With DFT (r2SCAN), we obtain for Sc6Mg5Al (space group Cmmm, #65) a bare intraband plasma frequency ħω_p of 3.26 eV, a minimum Drude plasma frequency over polarization directions of 2.98 eV, a lowest bulk plasmon energy of 12.31 eV, a negative of the ratio of the real to the imaginary part of the permittivity at 633 nm of 0.25, a solar absorptance at zero transmittance of 42 % and a VLT (10 nm film) of 27 %.
Calculations on Sr2Zn4In3Ga (space group P-4m2) with DFT (r2SCAN) yield a bare intraband plasma frequency ħω_p of 5.83 eV, a minimum Drude plasma frequency over polarization directions of 5.52 eV, a lowest bulk plasmon energy of 11.30 eV, a negative of the ratio of the real to the imaginary part of the permittivity at 633 nm of 0.40, a solar absorptance at zero transmittance of 35 % and a VLT (10 nm film) of 29 %.
With DFT (r2SCAN), we obtain for SnNb3S6 (space group P6322, #182) a bare intraband plasma frequency ħω_p of 2.26 eV, a minimum Drude plasma frequency over polarization directions of 0.72 eV, a lowest bulk plasmon energy of 0.82 eV, a width of the transparent region above the plasmon frequency of 0.70 eV, a solar absorptance at zero transmittance of 65 % and a VLT (10 nm film) of 38 %.
With DFT (r2SCAN), we obtain for ordered ScGa1.5Al0.5 (space group P63/mmc, #194) a bare intraband plasma frequency ħω_p of 4.18 eV, a minimum Drude plasma frequency over polarization directions of 4.04 eV, a lowest bulk plasmon energy of 14.81 eV, a solar absorptance at zero transmittance of 42 %, a VLT (10 nm film) of 17 % and a spectral width of the hyperbolic regime of 0.00 eV.
With DFT (r2SCAN), we obtain for Sc6Ge5 (space group Ibam) a bare intraband plasma frequency ħω_p of 1.77 eV, a minimum Drude plasma frequency over polarization directions of 1.44 eV, a lowest bulk plasmon energy of 16.18 eV, a solar absorptance at zero transmittance of 48 %, a VLT (10 nm film) of 24 % and a spectral width of the hyperbolic regime of 0.00 eV.
With DFT (r2SCAN), we obtain for YZrPd2 (space group P4/mmm, #123) a bare intraband plasma frequency ħω_p of 5.10 eV, a minimum Drude plasma frequency over polarization directions of 4.25 eV, a lowest bulk plasmon energy of 11.26 eV, a negative of the ratio of the real to the imaginary part of the permittivity at 633 nm of 0.41, a solar absorptance at zero transmittance of 42 % and a VLT (10 nm film) of 42 %.
With DFT (r2SCAN), we obtain for Sc4Co2CuZn (space group R-3m, #166) a bare intraband plasma frequency ħω_p of 4.58 eV, a minimum Drude plasma frequency over polarization directions of 4.41 eV, a lowest bulk plasmon energy of 13.56 eV, a negative of the ratio of the real to the imaginary part of the permittivity at 633 nm of 0.05, a solar absorptance at zero transmittance of 45 % and a VLT (10 nm film) of 34 %.
With r2SCAN+rVV10, we obtain for Sr6Pd2Cu (space group C2/m, #12) a bare intraband plasma frequency ħω_p of 3.01 eV, a minimum Drude plasma frequency over polarization directions of 2.66 eV, a lowest bulk plasmon energy of 4.48 eV, a width of the transparent region above the plasmon frequency of 0.00 eV, a negative of the ratio of the real to the imaginary part of the permittivity at 633 nm of 1.1 and a solar absorptance at zero transmittance of 41 %.
Calculations on Sr3Ga2Ge4 (space group C2/m, #12) with DFT (r2SCAN) yield a bare intraband plasma frequency ħω_p of 3.20 eV, a minimum Drude plasma frequency over polarization directions of 2.61 eV, a lowest bulk plasmon energy of 13.27 eV, a solar absorptance at zero transmittance of 58 %, a VLT (10 nm film) of 32 % and a spectral width of the hyperbolic regime of 0.00 eV.
With DFT (r2SCAN), we obtain for YMgPd2As2 (space group P63/mmc, #194) a bare intraband plasma frequency ħω_p of 4.40 eV, a minimum Drude plasma frequency over polarization directions of 3.35 eV, a lowest bulk plasmon energy of 14.37 eV, a solar absorptance at zero transmittance of 53 %, a VLT (10 nm film) of 41 % and a spectral width of the hyperbolic regime of 0.00 eV.
With DFT (r2SCAN), we obtain for La2Ni3GaSi4 (space group P-4m2) a bare intraband plasma frequency ħω_p of 4.39 eV, a minimum Drude plasma frequency over polarization directions of 2.36 eV, a lowest bulk plasmon energy of 15.45 eV, a solar absorptance at zero transmittance of 46 %, a VLT (10 nm film) of 28 % and a spectral width of the hyperbolic regime of 0.00 eV.
With DFT (r2SCAN), we obtain for Ni2B (space group Fm-3m) a bare intraband plasma frequency ħω_p of 6.28 eV, a lowest bulk plasmon energy of 8.59 eV, a negative of the ratio of the real to the imaginary part of the permittivity at 633 nm of 0.51, a solar absorptance at zero transmittance of 38 %, a VLT (10 nm film) of 29 % and an average interband ε₂ between 800 and 2500 nm of 21.
Calculations on Y5GeP4 (space group I4/m, #87) with DFT (r2SCAN) yield a bare intraband plasma frequency ħω_p of 2.87 eV, a minimum Drude plasma frequency over polarization directions of 2.56 eV, a lowest bulk plasmon energy of 16.20 eV, a solar absorptance at zero transmittance of 61 %, a VLT (10 nm film) of 48 % and a spectral width of the hyperbolic regime of 0.00 eV.
Calculations on SrLaIr2Ge4 (space group Amm2, #38) with DFT (r2SCAN) yield a bare intraband plasma frequency ħω_p of 4.32 eV, a minimum Drude plasma frequency over polarization directions of 2.43 eV, a lowest bulk plasmon energy of 15.20 eV, a negative of the ratio of the real to the imaginary part of the permittivity at 633 nm of 0.18, a solar absorptance at zero transmittance of 45 % and a VLT (10 nm film) of 36 %.
Calculations on TaNi2B2 (space group Cmc21, #36) with DFT (r2SCAN) yield a bare intraband plasma frequency ħω_p of 3.48 eV, a minimum Drude plasma frequency over polarization directions of 2.68 eV, a lowest bulk plasmon energy of 22.13 eV, a negative of the ratio of the real to the imaginary part of the permittivity at 633 nm of 0.05, a solar absorptance at zero transmittance of 43 % and a VLT (10 nm film) of 24 %.
With DFT (r2SCAN), we obtain for TbOsB2 (space group Pnma, #62) a bare intraband plasma frequency ħω_p of 2.01 eV, a minimum Drude plasma frequency over polarization directions of 1.73 eV, a lowest bulk plasmon energy of 19.39 eV, a solar absorptance at zero transmittance of 51 %, a VLT (10 nm film) of 24 % and a spectral width of the hyperbolic regime of 0.00 eV.